Computed values

* Pca2₁ HfO$_2$ with 6.25% Ca on cation sites, compensated by vacancies on 3.12% of O sites, (001) film at +2% biaxial strain, one quasi-random Hf30Ca2O62 cell, uniform polarization reversal with the polar and spacer layers swapping roles: PBEsol (remark: the same calculation in r2SCAN+rVV10 missed its lab check; real films switch at far lower fields) theoretical intrinsic coercivity from the steepest slope of the polarization-reversal path, forward 17.5 MV/cm, E$_c$ (intrinsic, max. path slope, backward) 17.8 MV/cm